Compound	Space group	Functional	Remark	Result
tetragonal Ba₂SnO₄(001)/cubic MgO(100) stack	-	r²SCAN+rVV10 with HSE06 band edges	-	valence offset (film less substrate) -0.330 eV; conduction offset (film less substrate) -2.60 eV
Fm-3m SrF2(110) on Immm CsS(101)	-	r²SCAN+rVV10 with HSE06 band edges	-	valence offset (film less substrate) -4.35 eV; conduction offset (film less substrate) 2.01 eV
cubic RbCl(100) on a cubic SiC₂N₄(100) substrate	-	r²SCAN+rVV10	-	shortest distance across 2.15 Å; interface dipole -2.73 eV
Tc4N	P2/m	DFT (r2SCAN)	-	energy of formation -0.07 eV/atom
SnS2 on In2Se3-tet	-	r²SCAN+rVV10	-	binding energy 11.9 meV/Å²; spacing 3.51 Å; interface dipole 0.0307 eV
WSSe/PtTeS bilayer	-	r²SCAN+rVV10	unreliable, as it has next to no gap	binding energy 16.8 meV/Å²; spacing 3.32 Å; interface dipole -0.335 eV
Pna21 ZnCl2(110) on Pmn21 Cu2CdSiS4(110), fit 2	-	r²SCAN+rVV10	-	work of separation 0.470 J/m²; shortest distance across 2.29 Å; interface dipole 0.838 eV
cubic Au(111) deposited on cubic LiH(100)	-	r²SCAN+rVV10 with HSE06 band edges	this method failed a lab check: a barrier's change between two metals on one substrate	electron barrier 2.36 eV; hole barrier 1.60 eV
Pmc21 AlGaN2(010) [wurtzite (10-10)] on P63mc GaN(10-10)	-	r²SCAN+rVV10	-	work of separation 4.11 J/m²; shortest distance across 1.94 Å; interface dipole -0.120 eV
P63/mmc Os(10-11) on P42/nmc ZrO2(001), fit 2	-	r²SCAN+rVV10	this method failed a lab check: work of separation	work of separation 1.77 J/m²
hexagonal WSe₂(0001) on a cubic RbBr(100) substrate	-	r²SCAN+rVV10	-	work of separation 0.223 J/m²; shortest distance across 3.61 Å; interface dipole 0.215 eV
trigonal Ag₂F(011̄1) on a cubic NaCl(100) substrate	-	r²SCAN+rVV10	this method failed a lab check: work of separation	work of separation 0.489 J/m²